First-principles data

crystal, case, method, remark, Si–F bond length [Å], Si–Si bond length [Å], Si–O(ads) bond length [Å]
F-covered Si(100)-p(2×1) with all dimers doubly occupied (one F per dimer Si), "surface Si atom (bonded to F and 2 Si, and to O of the adsorbate; 1.4 Å below the adsorbate-free surface's top heavy atom; one of 3 alike) beside reacted RuO4 (split into O2Ru (on Si) and 2 × O (on Si)), surface coverage 0.85 nm⁻²", r²SCAN+rVV10, other products may be lower, 1.59, 2.34, 1.63